Calculated properties

When the reaction N2H4* → 2 NH2* on Ru(0001) precovered with 1.3 dmbd per nm² (1.59 nm² cell, dmbd: 2,3-dimethylbutadiene) is calculated with RPBE//rev-vdW-DF2 (remark: the clean surface's cell may differ in width), the transition-state destabilisation relative to the clean surface, both energies referenced to the gas (positive = less stable) is 0.39 eV. When Mo(PF3)6(a) → Mo(PF3)5(a) + PF3(a) on oxygen-precovered molybdenum (110) at 6.8 O nm⁻² (cell cross-section 1.75 nm^2) is calculated with rev-vdW-DF2 (remark: this method missed its lab check on clean surfaces' barriers; the clean surface's cell may differ in width; the clean surface's value is doubtful), the transition-state destabilisation relative to the clean surface, both energies referenced to the gas (positive = less stable) is 0.26 eV.